First-principles data

- gaseous NCl3, name: nitrogen trichloride: ωB97M-V//ωB97X-D3(BJ) vertical ionization energy 10.36 eV
- gaseous Ga(PH3), name: (phosphine)gallium: r2SCAN-D4//ωB97X-D3(BJ) (remark: not checked against measurements) vertical ionization energy 5.69 eV, adiabatic ionization energy 5.58 eV, vertical electron affinity 0.35 eV, adiabatic electron affinity 0.52 eV, anion vertical detachment energy 0.55 eV
- gaseous In(iPr)3, name: triisopropylindium: B2GP-PLYP-D3(BJ)//ωB97X-D3(BJ) (remark: not checked against measurements) vertical ionization energy 7.73 eV, adiabatic ionization energy 6.87 eV, adiabatic electron affinity 0.47 eV, anion vertical detachment energy 1.09 eV
- gaseous IrS, name: iridium monosulfide: r2SCAN-D4//ωB97X-D3(BJ) (remark: not checked against measurements) vertical ionization energy 8.86 eV, adiabatic ionization energy 8.85 eV, vertical electron affinity 1.95 eV, adiabatic electron affinity 1.98 eV, anion vertical detachment energy 1.98 eV
- gaseous Ge(CH2tBu)Cl3, name: trichloro(neopentyl)germane: PBE0-D3(BJ)//ωB97X-D3(BJ) (remark: not checked against measurements) vertical ionization energy 10.25 eV, adiabatic electron affinity 1.26 eV, anion vertical detachment energy 3.04 eV
- gaseous CuClBr, name: bromochlorocopper: CCSD(T)//ωB97X-D3(BJ) vertical ionization energy 10.59 eV
- gaseous PH2(CF3), name: (trifluoromethyl)phosphine: B2GP-PLYP-D3(BJ)//ωB97X-D3(BJ) vertical ionization energy 11.03 eV
- gaseous SiMe2(NHSiMe3), name: dimethyl(trimethylsilylamido)silicon: r2SCAN-D4//ωB97X-D3(BJ) (remark: not checked against measurements) vertical ionization energy 6.61 eV, adiabatic ionization energy 5.52 eV, vertical electron affinity 0.08 eV, adiabatic electron affinity 0.84 eV, anion vertical detachment energy 1.59 eV